## MgZrCo2 in Fm-3m, (110) surface, 6.5 Å film
LDA results
near-Fermi-level density of states (DOS, window half-width ≈ 0.2 eV): 0.841 states/eV per atom

## Rh5Al in No. 65, (100) facet, 11.3 Å thick layer
PBEsol results
near-Fermi-level density of states (DOS, window half-width ≈ 0.2 eV): 1.315 states/eV per atom

## RuPtO4 in No. 14, (010) facet, 9.0 Å thick layer
TM results
near-Fermi-level density of states (DOS, window half-width ≈ 0.2 eV): 0.665 states/eV per atom

## CeRuAsO in No. 129
PBEsol results
remark: doubtful
near-Fermi-level density of states (DOS, window half-width ≈ 0.2 eV): 1.236 states/eV per atom

## TiMoGe4 in No. 22, (110) facet, 8.5 Å thick layer
PBEsol results
near-Fermi-level density of states (DOS, window half-width ≈ 0.2 eV): 0.584 states/eV per atom

## LaPtAs in No. 187, (11-20) facet, 10.8 Å thick layer
PBEsol results
near-Fermi-level density of states (DOS, window half-width ≈ 0.2 eV): 0.426 states/eV per atom

## TaRu6Ga5 in Cmmm, (010) surface, 12.8 Å film
rMS-RPBEl results
near-Fermi-level density of states (DOS, window half-width ≈ 0.2 eV): 0.791 states/eV per atom

## Y3ScIn4 in No. 123, (110) facet, 5.1 Å thick layer
r2SCAN results
near-Fermi-level density of states (DOS, window half-width ≈ 0.2 eV): 1.102 states/eV per atom

## Au4Ag5In, film, in (100) orientation,, ~7 Å thick, indexed on the ordered crystal's axes, outermost Ag replaced by Li
r2SCAN results
remark: doubtful
near-Fermi-level density of states (DOS, window half-width ≈ 0.2 eV): 0.231 states/eV per atom

## Sc5CN4 in No. 87, (001) facet, 4.5 Å thick layer
HSE06 results
near-Fermi-level density of states (DOS, window half-width ≈ 0.2 eV): 0.322 states/eV per atom

## CaMgAg5 in I-4m2
PBEsol results
remark: doubtful
near-Fermi-level density of states (DOS, window half-width ≈ 0.2 eV): 0.396 states/eV per atom

## Mn2Ge in P63/mmc, (10-10) surface, 10.7 Å film
PBEsol results
near-Fermi-level density of states (DOS, window half-width ≈ 0.2 eV): 0.942 states/eV per atom
near-E_F spin polarization: -6.02 %
maximum spin magnetic moment on a single atom: 3.384 Bohr magnetons